First-principles data

Task: estimate the HSE06 on r2SCAN+rVV10 geometries result for polar orthorhombic HfO2 (space group 29) with cation-site Er at 6.25% and compensating O vacancies on 1.56% of the O sublattice (ε_xx = ε_yy = -2% referred to the polar phase's (111) plane, this phase's own lowest-energy orientation, one SQS realization, Hf30Er2O63) (remark: not checked against measurements; 4f levels left out).
Answer: calculated band gap (counting any defect levels) 4.87 eV

Task: estimate the r2SCAN on HSE06 geometries result for a defect pair of an yttrium atom occupying a hafnium lattice site and a magnesium atom occupying a hafnium lattice site in ordered Hf0.5Zr0.5O2 (Pc) (polar orthorhombic phase, Hf and Zr in alternate (001) planes, charge 0, spin 1/2, about C1 symmetry, nucleus: O with 2 Hf at 2.09 to 2.13 Å, 1 O at 2.17 Å and 1 Zr at 2.21 Å, 2.17 Å from the atom with the most spin) (remark: a lower, rearranged state exists).
Answer: ¹⁷O C_Q -5.02 MHz and net unpaired spin inside the atomic Voronoi polyhedron 0.363 electrons

Q: What does DD-PBE0 give for interstitial O in amorphous In-Ga-Zn oxide (In:Ga:Zn = 4:1:1) (at a site where it rests at charge 0 as a peroxide ion, with O bonded to In at 2.15 Å, In at 2.37 Å, and O bonded to In at 2.15 Å, In at 2.28 Å, In at 2.38 Å, Fermi level at the conduction band minimum, against ½O2) (remark: a learned potential made the glass; not checked against measurements, and a related check on crystals missed; one site in one model; includes a lasting rearrangement of the glass)?
A: The charged-state formation energy (q = -2) is -1.43 eV.

Q: What does r2SCAN+rVV10 give for a Si atom (in SiH3; bonded to 3 H, and to O of the surface) of the adsorbed product of the step O-H* + SiH3(NiPr2) → O-SiH3* + HNiPr2 on hydroxyl-terminated alpha-Al2O3(0001) with 5.1 terminal and 5.1 bridging OH groups per square nanometer (coverage 0.73 × 10¹⁴ cm⁻²) (remark: the product may have lower forms)?
A: The shortest Si–H bond length is 1.48 angstrom, the maximum Si–H bond length is 1.50 angstrom, the silicon–oxygen bond distance to the surface is 1.62 angstrom and the height above the topmost non-hydrogen atom of the adsorbate-free surface is 1.3 angstrom.

Task: estimate the r2SCAN on r2SCAN+rVV10 geometries result for a Cl atom (bonded to Ga, and to Ru of the surface) of intact adsorbed GaCl3 on Ru(0001)-(2×2) with 0.25 ML of O in hcp sites (coverage 0.99 × 10¹⁴ cm⁻²) (remark: at best metastable, as a reacted form is lower).
Answer: Bader effective charge of chlorine in the ground state -0.53 e, Bader charge on core-ionised Cl, counting the hole's positive charge 0.01 e and core-hole-induced increase in the adsorbate's Bader electron count (overestimates CT) 0.41

Task: estimate the G0W0@ωB97X-D3(BJ)//ωB97X-D3(BJ) result for gaseous CoCp(CO)(CNMe) (name: carbonyl(cyclopentadienyl)(methyl isocyanide)cobalt) (remark: not checked against measurements).
Answer: BE of occupied level 7 (levels counted from the highest, degeneracies grouped) 12.4 eV, BE of occupied level 8 (levels counted from the highest, degeneracies grouped) 12.6 eV, BE of occupied level 9 (levels counted from the highest, degeneracies grouped) 12.8 eV, BE of occupied level 10 (levels counted from the highest, degeneracies grouped) 13.2 eV, BE of occupied level 11 (levels counted from the highest, degeneracies grouped) 13.8 eV and BE of occupied level 12 (levels counted from the highest, degeneracies grouped) 13.8 eV

Task: estimate the r2SCAN + one-dimensional multiphonon theory with HSE06 coupling result for a defect pair of a gallium interstitial and a phosphorus atom occupying a nitrogen lattice site in α-GaN (overall spin moment 0 μB when the defect charge is +3, 1 μB when it is +2, metastable arrangement when it is +3) (remark: one charge is never the lowest (negative U); the repulsion is overstated; depends on where the coupling is taken; such values missed their lab check badly, and real capture can be far faster).
Answer: direct MPE hole capture cross section at 300 K (initial charge +2) 6.9e-20 cm²

Q: What does r2SCAN meta-GGA give for a Zn atom (neighbours O at 1.90 and 1.99 Å; H at 1.69 Å; nearest metal In at 2.77 Å; 1.69 Å from the defect) at an O vacancy holding one H (charge 0; as H on metal; the missing O was bonded to 2 In and 1 Zn; nearest metals Zn at 1.8 Å, In at 2.2 Å, In at 2.3 Å, Zn at 2.9 Å and Ga at 3.5 Å) in a-InGaZnO (In:Ga:Zn = 2:1:2) (remark: a learned potential made the glass; it may ionize in a larger cell; this form is never the stable one in HSE06)?
A: The N_s↑ − N_s↓ in the atom's PAW sphere is 0.053 electrons, the p-electron spin moment of the atom within its PAW sphere is 0.060 electrons and the d contribution to the atomic spin moment inside the PAW sphere is 0.006 electrons.

Q: What does one-shot HSE06 on r2SCAN+rVV10 orbitals and geometries give for an unsupported 8-cation-layer (101) slab cleaved from ferroelectric o-HfO2 (Pca21) (polar along c, each face carrying 3 H2O per 36 Å² cell, with 1 H⁺ fewer on the positive face and 1 more on the negative face) (remark: not checked against measurements; the bare film is only metastable)?
A: The total adsorption energy E_ads of H2O per cell, referenced to the clean film (negative = exothermic) is -9.073 eV.

Q: What does HISS give for a Si vacancy near the interface of ZrO2/SiO2 on Si(001) (7.2 Å into the Si from interface 1, the upper (001) face of Si against SiO2, at a site bonded to 4 Si) (remark: one site in one model; a nearby site is lower; a lower state of another sort isn't counted; the defect moves or rebonds away from this site; the same calculation in HSE06 missed its lab check)?
A: The ε(0/-1) − E_VBM, Si is 0.68 eV.

Q: What does DFT (PBEsol) give for adsorbed atomic I on the (111) surface of Cu (Fm-3m) (stepped (332) slab, no reconstruction, step type: B (close-packed, triangular microfacet), terrace width: 11.7 Å, coverage: 1 I per 7.6 Å of step, site: fcc hollow at step, Cu coordination: 2 edge + 1 terrace) (remark: converged only to about 0.04 eV)?
A: The work function minus that of the bare surface is -0.05 eV.

Task: estimate the PBE0-D3(BJ)//ωB97X-D3(BJ) result for the gas-phase abstraction Ni(EtCp)2 + CH3 → Ni(cyclo[C(CH2CH2)CHCHCHCH])(EtCp) + CH4 (remark: the same calculation in ωB97M-V missed its lab check on transition metals' reaction enthalpies).
Answer: enthalpy of reaction at 298 K -20.2 kJ/mol